{"compound": "Ba2MnNbO6", "space_group": "Fm-3m", "system": "spins ferromagnetic", "method": "AM05", "mean atomic volume [Å3/atom]": 13.0}
{"compound": "MoRu8", "space_group": "I4/mmm, no. 139", "method": "PET-OMat-S (machine-learned potential)", "ΔH_f [eV/atom]": 0.10}
{"compound": "Ca2LaNbO6", "space_group": "C2/m, no. 12", "method": "HSE06", "mean atomic volume [Å3/atom]": 14.2}
{"compound": "Sr2MnNbO6", "space_group": "Fm-3m", "system": "started as I4/mmm", "method": "PBEsol", "remark": "doubtful", "ΔH_f [eV/atom]": -2.78}